Calculated properties

TASK run on GaAl6P4As3 in R3m finished: hole effective mass (harmonic mean over directions) = 0.413 mₑ
r²SCAN run on InGa3AsSb3 in Cm, at 6 GPa (remark: without LO-TO splitting) finished: ω_max(Γ) = 203 1/cm
EAM (force field) run on Zr3Cu2 in I4/mmm finished: lowest Γ-point phonon frequency excluding acoustic modes (imaginary reported as negative) = 95.76 1/cm
MS-PBEl run on Ta2Nb2CN in P3m1, +2% biaxial strain in the (0001) plane finished: DOS within ~0.2 eV of EF = 0.384 states/eV per atom, strain energy Es = 15.34 meV atom⁻¹, half-trace of the in-plane stress tensor (compression negative) = 9.051 GPa
BEEF-vdW run on WCu2 in I4/mmm finished: lowest Γ-point phonon frequency excluding acoustic modes (imaginary reported as negative) = 133.6 1/cm
PBEsol+D3(BJ) run on SrLu2Se4 in Fd-3m (remark: doubtful: it includes the strain energy of another functional's geometry) finished: formation energy from the elements = -1.74 eV atom⁻¹
HISS run on MgHg4S4Se in R3m, +1.6% biaxial strain in the (0001) plane finished: volume = 26.0 A^3/atom
HSE06 run on ScGaAlN3 in P3m1, +1.5% biaxial strain in the (0001) plane, other dimensions held finished: computed band-gap energy = 2.54 eV